Computed values

Within DFT (PBE), a neutral cesium vacancy defect in vacancy-ordered double perovskite Cs2SnI6 (36-atom cell, from the pure elements) is found to have an energy of formation of 4.10 eV.
Within WC, neutral antisite rhodium on the platinum sublattice in RhPt (space group R-3m, rhombohedral) (32-atom cell, Rh-rich) (remark: doubtful: it includes the strain energy of another functional's geometry) is found to have an energy of formation of -0.10 eV.
A neutral Cu interstitial in Si (space group R-3m) (under -2% of biaxial strain in the (111) plane, 32-atom cell, from the pure elements) was studied in DFT (PBEsol), where its energy of formation equals 1.30 eV.
Neutral antisite nickel on the sulfur sublattice in Ni3S4 (space group I4_1/amd, tetragonal) (28-atom cell, Ni-rich) was studied in MACE-MPA-0 (machine-learned potential), where its energy of formation equals 1.68 eV.